Calculated properties

When a (11-21)-oriented Cu2Co3Ce surface (space group P6/mmm) is calculated with RPBE, the work function is 3.7 eV. When a (0001)-oriented ZrHf2N2 surface (space group R-3m) is calculated with r2SCAN+rVV10, the work function is 4.7 eV. When the (001) surface of W11Al4 (space group P-1) is calculated with DFT-r2SCAN, the work function is 4.3 eV. We ran DFT-PBEsol on a (1 1 2)-oriented RhTa surface (space group P4/mmm) and found that its work function is 4.0 eV. We ran DFT-r2SCAN on the (100) surface of TaPd12In3 (space group I4/mmm) and found that its work function is 4.2 eV. We ran r2SCAN+rVV10 on a (2 2 1)-oriented B2 TlLa surface and found that its work function is 3.2 eV. When a (2 1 1)-oriented Ga2ZrMg surface (space group P4/mmm) is calculated with DFT-r2SCAN, the work function is 3.8 eV. When a (10-12)-oriented Ga3Hf10Sb3 surface (space group P-62m) is calculated with DFT-r2SCAN, the work function is 4.1 eV. When a (2 1 1)-oriented AlAgSc4Si4 surface (space group P4/m) is calculated with DFT-r2SCAN, the work function is 4.0 eV. We ran DFT-r2SCAN on a (1 1 1)-oriented AuRh2Ce surface (space group P4/mmm) and found that its work function is 3.6 eV. When a (1 1 0)-oriented AuCu7 surface (space group Fm-3m) is calculated with r2SCAN+rVV10, the work function is 4.7 eV. We ran DFT-r2SCAN on the (010) surface of Tb2Ni2Sn (space group Immm) (no spin) and found that its work function is 3.9 eV. When a (1 1 0)-oriented InBa surface (space group Cmcm) is calculated with DFT-r2SCAN, the work function is 2.4 eV. When a (11-22)-oriented Pd6ScSi4 surface (space group P-6m2) is calculated with DFT-r2SCAN, the work function is 4.3 eV. When a (1 1 0)-oriented phi-In2Ag surface is calculated with DFT-r2SCAN, the work function is 4.0 eV. We ran DFT-r2SCAN on a (2 0 3)-oriented V32N3 surface (space group P2/m) and found that its work function is 3.7 eV.